Simulation summary

Calculations on Ge1 Mg2 N4 Sn1 (Pc) ((001) in-plane biaxial strain of +1%) with DFT (r2SCAN) yield a theoretical direct band gap of 2.011 eV. Calculations on Li2NbSbO6 (R3) (on the lattice of Li2NbBiO6) with HSE06@PBE yield a theoretical direct band gap of 4.520 eV. With GLLB-SC, we obtain for ordered Si$_{0.625}$Ge$_{0.375}$ (P-43m) ((111) in-plane biaxial strain of -1.2%) a theoretical direct band gap of 0.750 eV. With DFT (r2SCAN), we obtain for Li2BaTa2O7 (I4/mmm) (+1.5% uniaxial strain along [110], other dimensions held) a theoretical direct band gap of 3.003 eV. With HSE06@PBE, we obtain for Hf1 O5 W1 (Pmn2$_{1}$) (under uniaxial strain of -1.5% in the [100] direction, other dimensions fixed) a theoretical direct band gap of 2.545 eV. Calculations on Ga2 In1 O6 Sc1 (R3) (+1.5% equibiaxial strain in (0001), other strain components zero) with DFT (r2SCAN) yield a theoretical direct band gap of 3.045 eV. With r²SCAN+D3(BJ), we obtain for Mg1 O6 Sn5 (P4mm) a theoretical direct band gap of 1.649 eV. With DFT-LDA, we obtain for cubic CsPbBr3 (Pm-3m) (+1.5% uniaxial strain along [110]) a theoretical direct band gap of 1.438 eV.